Computed values

The reaction NH3(g) → NH2* + H* (dissociative adsorption; NH2 goes to the Ga atom and H to the P atom) at two bonded surface atoms (bare Ga and bare P) on clean (110) surface of GaP (1.25 nm² supercell) was studied in r2SCAN+rVV10, where its saddle-point distance R(N···Ga) of the bond formed in the reaction equals 1.94 Å, its saddle-point distance R(H···P) of the bond formed in the reaction equals 1.57 Å, its saddle-point distance R(N···H) of the bond broken in the reaction equals 1.67 Å and its lower bound on the imaginary frequency of the transition state equals 1016 cm⁻¹.